Calculated properties

We ran PBE0-D3(BJ)//ωB97X-D3(BJ) on the gas-phase reaction HfCp2Cl2 + Si(OH)(NH2)3 → Hf(OSi(NH2)3)CpCl2 + CpH (second reactant: a molecular model of a silanol on nitride; surface modeled: silicon nitride) (remark: not checked against measurements; the new group bends back onto the metal, which a surface may not allow) and found that its reaction enthalpy ΔH_r (298 K) is -30.2 kJ mol⁻¹.
When the gas-phase ligand exchange Ir(CH2CHCHCH2)Cp + AlCl3 → Ir(CH2CHCHCH2)Cl + AlCpCl2 is calculated with r2SCAN-D4//ωB97X-D3(BJ) (remark: not checked against measurements), the reaction enthalpy ΔH_r (298 K) is 145.6 kJ mol⁻¹.
We ran CCSD(T)//ωB97X-D3(BJ) on the gas-phase ligand exchange HfH2I2 + SiH4 → HfH3I + SiH3I (remark: not checked against measurements) and found that its reaction enthalpy ΔH_r (298 K) is 135.1 kJ mol⁻¹.
We ran PBE0-D3(BJ)//ωB97X-D3(BJ) on gas-phase HCl activation by RuCl4 through oxidative addition to yield RuHCl5 (remark: the same calculation in ωB97M-V missed its lab check on transition metals' reaction enthalpies; a ground state's spin is unsure; spin-contaminated; a species has a lower, rearranged form) and found that its reaction enthalpy ΔH_r (298 K) is 171.7 kJ mol⁻¹.
We ran PW6B95-D3(BJ)//ωB97X-D3(BJ) on the gas-phase ligand-exchange reaction SnCl2 + Al(C2H5)3 → Sn(C2H5)Cl + Al(C2H5)2Cl (remark: not checked against measurements) and found that its reaction enthalpy ΔH_r (298 K) is -18.4 kJ mol⁻¹.
We ran r2SCAN-D4//ωB97X-D3(BJ) on the gas-phase protolysis Rh(EtCp)(cod) + CH3OH → Rh(CH3O)(cod) + EtCpH (EtCpH: 1-ethylcyclopentadiene, cod: 1,5-cyclooctadiene) (remark: the same calculation in ωB97M-V missed its lab check on transition metals' reaction enthalpies) and found that its reaction enthalpy ΔH_r (298 K) is 147.2 kJ mol⁻¹.
When the gas-phase protolysis SiH2Cl2 + PH3 → PH2SiHCl2 + H2 is calculated with PBE0-D3(BJ)//ωB97X-D3(BJ), the reaction enthalpy ΔH_r (298 K) is -17.0 kJ mol⁻¹.
We ran ωB97M-V//ωB97X-D3(BJ) on the gas-phase proton-transfer reaction WOF2I2 + HI → WOFI3 + HF (remark: this method missed its lab check on transition metals' reaction enthalpies) and found that its reaction enthalpy ΔH_r (298 K) is 46.2 kJ mol⁻¹, its Gibbs free energy of reaction at 100 °C and 1 bar is 46.2 kJ mol⁻¹, its Gibbs free energy of reaction at 200 °C and 1 bar is 46.7 kJ mol⁻¹, its Gibbs free energy of reaction at 300 °C and 1 bar is 47.1 kJ mol⁻¹ and its Gibbs free energy of reaction at 400 °C and 1 bar is 47.7 kJ mol⁻¹.